{"compound": "tetragonal BaSrTi₂O₆(110) [perovskite (100)] with a tetragonal MgAs₄(101) overlayer", "method": "r²SCAN+rVV10", "W_sep [J m-2]": 0.93, "shortest distance across the interface [Å]": 2.04, "interface dipole potential [eV]": 0.57}
{"compound": "Te in place of N at the interface of ZrB2(0001) on GaN(0001)", "system": "2.85×10¹⁴ per cm²", "method": "r2SCAN", "remark": "a lone dopant may differ; an idealized interface; this method failed its lab check on Si and Ge", "ΔE (substituting for N in bulk GaN, relative to the main interface site) [eV]": 2.38, "ΔE (replacing N in GaN atomic layer 6, with respect to the main interface site) [eV]": 2.00, "energy with respect to the main interfacial site when substituting for nitrogen in the fourth atomic layer of GaN [eV]": 1.46, "E(N site, 2nd GaN atomic layer) − E(main interface site) [eV]": 0.00}
{"compound": "crystalline Mo₃TaN₄ on amorphous HfO₂, with 2 O/nm² at the interface", "method": "r2SCAN", "remark": "a learned potential made the glass", "work function Φ of the detached electrode [eV]": 4.806, "W_sep (unrelaxed) [J m-2]": 3.480}
{"compound": "AlGaAs₂ with an amorphous Ta₀.₆La₀.₄O₂.₁ overlayer", "method": "r²SCAN with hybrid band edges", "remark": "a learned potential made the glass; this method failed its lab check", "conduction-band offset (Ta₀.₆La₀.₄O₂.₁ minus AlGaAs₂) [eV]": 1.019, "valence-band offset (AlGaAs₂ minus Ta₀.₆La₀.₄O₂.₁) [eV]": 3.111}
{"compound": "I-42m Cu2CdSiTe4(001) on F-43m ZnTe(100)", "method": "r²SCAN+rVV10 with HSE06 band edges", "valence-band offset (Cu₂CdSiTe₄ minus ZnTe) [eV]": -0.33, "conduction-band offset (Cu₂CdSiTe₄ minus ZnTe) [eV]": -1.23}
{"compound": "Si→Al substitution at the NiSi(101)/Si(111) junction interface", "system": "areal density 1.95 × 10¹⁴ cm⁻²", "method": "r2SCAN", "remark": "an idealized interface; this method failed its lab check", "energy relative to the main interface site (Si site, third atomic layer of NiSi) [eV]": 0.00, "ΔE (substituting for Si in bulk NiSi, relative to the main interface site) [eV]": 0.31}
{"compound": "RuAl/InGaAs₂(001)", "method": "r²SCAN with HSE06 band edges", "remark": "this method failed a lab check: a barrier's change between two contacts on one III–V crystal; this method failed a lab check: a barrier's change between two nitrides or other such compounds on Si or Ge", "n-type SBH [eV]": -0.02, "p-type SBH [eV]": 0.54}
{"compound": "AlAs/AlGaAs (37.5% Al) heterojunction grown on GaAs(001)", "method": "HSE06 + spin-orbit coupling", "conduction-band offset (Al₀.₃₇₅Ga₀.₆₂₅As minus AlAs) [eV]": 0.210, "valence-band offset (AlAs minus Al₀.₃₇₅Ga₀.₆₂₅As) [eV]": -0.369, "theoretical band gap Eg of AlAs [eV]": 1.971, "theoretical band gap Eg of Al₀.₃₇₅Ga₀.₆₂₅As [eV]": 1.812}
{"compound": "I-42d ZnGeP2(101) on I-42d ZnSiAs2(101), fit 2", "method": "r²SCAN+rVV10", "W_sep [J m-2]": 1.99, "minimum film–substrate interatomic distance [Å]": 2.27, "interface dipole energy [eV]": 0.10}
{"compound": "1L-WSe₂/1L-ZrSeS", "method": "r²SCAN+rVV10 with HSE06 band edges", "remark": "this method failed a lab check: barrier for holes", "valence-band offset (ZrSeS minus WSe₂) [eV]": -0.969}
{"compound": "Sb in place of Si at the interface of TiSi(111) on Si(001)", "system": "1.12×10¹⁴ per cm²", "method": "HSE06", "remark": "an idealized interface; the same calculation in r2SCAN failed its lab check", "energy difference ΔE for Si-site substitution in bulk-like Si, measured from the main interface site [eV]": 0.90, "E_rel (substitutional, Si atomic layer 3, main interface site = 0) [eV]": 0.28, "energy on the substitutional site in the first atomic layer of Si relative to the main interface site [eV]": 0.00, "ΔE (substituting for Si in bulk TiSi, relative to the main interface site) [eV]": 1.59}
{"compound": "X₁-La₂SiO₅(010) with a tetragonal TiAl(001) overlayer", "method": "r²SCAN+rVV10", "shortest distance across the interface [Å]": 1.93, "interface dipole potential [eV]": 2.88}
{"compound": "NiAl/BAs(001)", "method": "r²SCAN with HSE06 band edges", "remark": "this method failed a lab check: a barrier's change between two contacts on one III–V crystal; this method failed a lab check: a barrier's change between two nitrides or other such compounds on Si or Ge", "n-type SBH [eV]": 1.32, "p-type SBH [eV]": 0.44}
{"compound": "hexagonal MnSb(101̄1) with a tetragonal Ni₃P(110) overlayer", "method": "r²SCAN+rVV10", "W_sep [J m-2]": 2.26, "shortest distance across the interface [Å]": 2.27, "contact potential difference Φ(Ni₃P) − Φ(MnSb) [eV]": 1.36}
{"compound": "hexagonal MoS₂(0001) with a cubic LaTe(100) overlayer", "method": "r²SCAN+rVV10", "remark": "this method failed a lab check: work of separation", "W_sep [J m-2]": 0.70}
{"compound": "P_Si at the SiO₂/4H-SiC(0001) interface", "system": "areal density 1.74 × 10¹⁴ cm⁻²", "method": "HSE06", "remark": "includes band bending; an idealized interface; this method failed its lab check", "dopant-induced potential step at the SiO₂/SiC interface (positive when SiO₂ bands rise relative to SiC) [eV]": -0.74}